Calculated properties

Formula; Symmetry; System; Method; Remark; Result
ThCd2; -; slab model of the (11-20) surface, about 8 Å thick, with zirconium in place of the outermost thorium; DFT (PBEsol); -; "mean distance to the nearest neighbour 2.971 Å; height between the outermost atoms 5.145 Å; distance from a replaced site to the nearest atom of the rest of the film 3.046 Å"
MoW2Te6; -; 2D form; DFT (PBEsol); -; "mean distance to the nearest neighbour 2.703 Å; height between the outermost atoms 3.615 Å; lattice constant a 6.039 Å; mean distance from Mo to its 6 nearest neighbours 2.701 Å; mean distance from W to its 6 nearest neighbours 2.708 Å"
BaFe2Se3(001) slab; Pnma; d_slab = 8.9 Å; DFT (PBEsol); not the ground state; "mean distance to the nearest neighbour 2.452 Å; distance between the film's outermost nuclei 9.234 Å; shortest distance between two atoms 2.240 Å"
InGaAsSb(100) slab; Pmm2; d_slab = 6.6 Å; DFT (PBE); -; "mean distance to the nearest neighbour 2.645 Å; distance between the film's outermost nuclei 5.236 Å; shortest distance between two atoms 2.506 Å"